Simulation summary

| Formula | Symmetry | System | Theory | Remark | Result |
|---|---|---|---|---|---|
| YScIn2N4 | I-4m2 | - | SevenNet-l3i5 (machine-learned potential) | without LO-TO splitting | maximum zone-center phonon frequency (no LO-TO splitting) 519 1/cm |
| KNaLiVTe4 | I-4 | - | HSEsol | - | calculated smallest valence-to-conduction band gap at the same k-point 1.201 eV |
| FeInB₂O₆ | R-3, No. 148 | - | TASK | not the ground state | calculated band gap 2.18 eV |
| gold silver antimonide (AuAgSb₄) | P2/m, No. 10 | - | PET-OMAD-S (machine-learned potential) | - | frequency of the lowest Γ-point optical mode (negative values denote imaginary frequencies) 56.12 1/cm |
| tantalum niobium molybdenum phosphide (TaNb₂MoP₄) | P3m1, No. 156 | - | r2SCAN | - | phonon contribution to the basal-plane electrical resistivity at 300 K 29.64 μΩ-cm; c-axis resistivity due to electron-phonon scattering at 300 K 27.35 μΩ-cm; total EPC strength λ 0.210; average distance an electron travels between collisions at 300 K 10.20 nm |
| Ba₄N₂HBr | R-3m, No. 166 | biaxially strained by -1.5% in the (0001) plane | r2SCAN | - | frequency of the lowest Γ-point optical mode (negative values denote imaginary frequencies) 25.76 1/cm; average high-frequency dielectric constant 5.468; orientationally averaged refractive index in the long-wavelength limit 2.338 |
| zirconium titanium gallium nitride (ZrTi₅Ga₂N₂) | Amm2, No. 38 | - | PET-MAD-S 1.6 (machine-learned potential) | - | atomic volume 14.1 Å^3/atom |
| SnInTlZnP₄ | I-4, No. 82 | - | PBEsol | - | polycrystalline shear modulus in the Voigt-Reuss-Hill approximation 34.18 GPa; isotropic Young's modulus in the Voigt–Reuss–Hill (VRH) scheme 87.51 GPa; highest phonon frequency at q = 0 for the cell used in the calculation 339.6 1/cm; ΔH_mix relative to ZnIn₂SnP₄ (I-42m) and ZnTl₂SnP₄ (I-42m) 0.601 meV/atom; Hill-averaged Poisson ratio 0.280; longitudinal wave velocity of the polycrystalline aggregate 4.559 km s⁻¹ |
| cesium gallium telluride (CsGaTe₂) | P4₂/m, No. 84 | - | HSE06 | - | calculated smallest valence-to-conduction band gap at the same k-point 2.344 eV; directionally averaged hole effective mass (harmonic mean) 1.748 mₑ |
| Cu₄Ca₂Te₃Se | Cm, No. 8 | at a pressure of 6 GPa | GLLB-SC | - | calculated band gap 1.59 eV |
| intermetallic VAgZn₂ | P4/mmm, No. 123 | - | PET-OMAD-S (machine-learned potential) | - | elastic stiffness coefficient c44 74.76 GPa; Hill-averaged Poisson ratio 0.353; longitudinal wave velocity of the polycrystalline aggregate 4.625 km s⁻¹; speed of sound (shear waves, polycrystal) 2.202 km s⁻¹; Debye temperature from elastic wave velocities 305.1 K |
| hafnium germanide (Hf₂Ge) | I4/mcm, No. 140 | - | LDA | - | DOS within ~0.2 eV of E_F 0.399 states/eV per atom |
| scandium aluminate | R-3, No. 148 | - | r²SCAN+D3(BJ)-ATM | - | formation energy -3.56 eV per atom |
| LaRhGa6 | P4/mmm | - | PET-OMAD-S (machine-learned potential) | - | polycrystalline shear modulus in the Voigt-Reuss-Hill approximation 25.20 GPa; isotropic Young's modulus in the Voigt–Reuss–Hill (VRH) scheme 68.46 GPa; elastic stiffness coefficient c11 111.8 GPa; elastic stiffness coefficient c12 59.73 GPa; elastic stiffness coefficient c13 69.49 GPa; elastic stiffness coefficient c33 103.6 GPa |
| Mg4Cu3Ga | P4/mmm | - | PBEsol | - | atomic volume 15.8 Å^3/atom |
| LiRb₂AsF₆ | Fm-3m, No. 225 | - | N12 | - | atomic volume 14.5 Å^3/atom |